{"formula": "rhombohedral I1 K3 Te1", "sg": "R3c", "xc": "r2SCAN+rVV10", "ρ [g/cm3]": 2.46, "E_coh [eV atom⁻¹]": 2.65}
{"formula": "monoclinic Cs1 Ge8 La3 Ni8", "sg": "P2/c", "xc": "r2SCAN", "ρ [g/cm3]": 6.95, "energy above the convex hull of competing phases [meV per atom]": 37, "E_coh [eV atom⁻¹]": 4.60, "density of states at the Fermi level [per eV per atom]": 0.61}
{"formula": "Na4Nb2S11", "sg": "C2", "case": "(001) surface", "xc": "r2SCAN", "E_surf [J m⁻²]": 0.1}
{"formula": "orthorhombic Mn3 Ni5", "sg": "Cmmm", "xc": "r2SCAN", "transport spin polarisation Pt (negative for minority spin) [%]": 28, "ωp,min over all directions [eV]": 3.29, "ωp (maximum over directions) [eV]": 3.79, "ρ0λ [10⁻¹⁶ Ω m²]": 13.6, "ρ0λ along the optimal transport axis [10⁻¹⁶ Ω m²]": 11.1, "ρ0λ along the worst transport axis [10⁻¹⁶ Ω m²]": 17.7}
{"formula": "orthorhombic Ge1 Si1 Ti1", "sg": "Fdd2", "xc": "r2SCAN", "net magnetic moment μ [μB per atom]": 0.0}
{"formula": "tetragonal Ge2 S3 Te1", "sg": "I-4", "case": "(110) surface plane", "xc": "r2SCAN", "E_surf [J m⁻²]": 0.5}
{"formula": "trigonal Cu6 H2 Ni1 Os7 Ru2 Zn2", "sg": "P3m1", "xc": "r2SCAN", "ρ [g/cm3]": 14.44, "energy above the convex hull of competing phases [meV per atom]": 82, "E_coh [eV atom⁻¹]": 5.22, "density of states at the Fermi level [per eV per atom]": 0.49}
{"formula": "tetragonal B3 Cr5", "sg": "I4/mcm", "xc": "r2SCAN", "B0 [GPa]": 311}
{"formula": "CuIn31P31At", "sg": "R3m", "xc": "r2SCAN+rVV10", "net magnetic moment μ [μB per atom]": 0.0}
{"formula": "rhombohedral Mg3 Se1 Si1", "sg": "R-3m", "xc": "r2SCAN+rVV10", "net magnetic moment μ [μB per atom]": 0.0}
{"formula": "orthorhombic Ge1 Sc4 Se2", "sg": "Cmcm", "xc": "r2SCAN", "remark": "the magnetic order is undecided", "net magnetic moment μ [μB per atom]": 0.1}
{"formula": "Ag3As2O6", "sg": "P63/mcm", "case": "(10-14) surface", "xc": "r2SCAN", "ionization potential (IP) [eV]": 6.1}
{"formula": "tetragonal Mg11 Se16 V1 Zn4", "sg": "I4/mmm", "case": "(301) surface plane", "xc": "r2SCAN", "E_surf [J m⁻²]": 0.5}
{"formula": "CaAlBO4", "sg": "Pnma", "case": "(112) surface", "xc": "r2SCAN", "E_surf [J m⁻²]": 1.1}
{"formula": "hexagonal Cr1 P1 Ru1", "sg": "P-62m", "xc": "PBEsol", "largest atomic magnetic moment [μ_B]": 2.12, "spontaneous magnetization [T]": 0.00, "absolute spin polarisation at the Fermi level [%]": 0.00, "energy of the lowest non-ferromagnetic order relative to the ferromagnetic state [meV per magnetic atom]": -129}
{"formula": "trigonal Ga3 Lu1 S7 Sr1", "sg": "P31c", "case": "site: Sr", "xc": "r2SCAN+U ΔSCF, scaled to measurement", "predicted lowest Ce³⁺ 4f → 5d excitation energy [eV]": 3.34}
{"formula": "tetragonal S1 Sb1 Ta8", "sg": "P4mm", "xc": "a learned potential, on a structure that the potential relaxed and DFT didn't", "equilibrium volume V0 from ML force field relaxation only (no DFT relaxation) [A^3/atom]": 18.13, "formation energy from a machine-learning potential on its own relaxed structure without DFT relaxation [eV atom⁻¹]": -0.255, "energy relative to competing phases from a machine-learning potential, on a geometry optimized with the potential but not with DFT [meV per atom]": 64}
{"formula": "CuAlTe2", "sg": "Pca21", "experiment": "CuAlTe2 (I-42d): band gap 2.06 eV (approximate)", "xc": "HSE06", "calculated band gap [eV]": 1.7}
{"formula": "orthorhombic Ba3 O6 Y2", "sg": "Cmce", "xc": "HSE06", "calculated band gap [eV]": 4.0}
{"formula": "orthorhombic In2 La3 Se5", "sg": "Cmmm", "case": "(010) surface plane", "xc": "rev-vdW-DF2", "workfunction [eV]": 4.3}
{"formula": "monoclinic Co2 Ni1 Te6", "sg": "C2/m", "xc": "r2SCAN", "ρ [g/cm3]": 7.76, "energy above the convex hull of competing phases [meV per atom]": 42, "E_coh [eV atom⁻¹]": 3.23, "density of states at the Fermi level [per eV per atom]": 0.42}
{"formula": "cubic Er1 Os1", "sg": "Pm-3m", "xc": "r2SCAN", "B0 [GPa]": 149}
{"formula": "tetragonal Hf1 Mn2 N1", "sg": "P4/nmm", "xc": "r2SCAN", "mean atomic volume [A^3/atom]": 13}
{"formula": "trigonal P1 Se2 Ti2", "sg": "P-3m1", "xc": "r2SCAN", "B0 [GPa]": 39}